bare GaN(10-10), surface Ga atom (bonded to 3 N, and to O of the adsorbate; level with the adsorbate-free surface's top heavy atom) beside intact adsorbed O2, coverage 1.01 per nm² / PBEsol ΔSCF on r2SCAN+rVV10 geometries (remark: its lab check passed, but had no case like this; its calibration, in a metal, may not carry over) / Ga 2p3/2 core ionization energy (relative to the vacuum level of the surface with no adsorbate, calibrated using one experimental peak): 1121.94 eV